Calculated properties

Compound, Symmetry, System, Functional, Remark, Association energy for Fermi level at the host's own trapped hole's level (positive = bound) [eV]
cubic Sc2O3, Ia-3, Mg on Sc's site next to Si on Sc's site, HSE06, the host may rearrange around Mg_Sc(+1), 0.81